First-principles data

formula	system	method	remark	reacting W–Cl bond distance at the saddle point [Å]	reacting Cl–Ti bond distance at the saddle point [Å]
bare TiN(100)	reaction WCl5 → WCl4* + Cl* at a full inhibitor layer of bis(dimethylamino)dimethylsilane (bound by SiMe2(NMe2)2 → SiC4H12N* + C2H6N*; 1.1 per nm²), less one molecule per cell,, 1.78 nm² cell	r2SCAN+rVV10	its electronic state is in doubt	3.36	2.52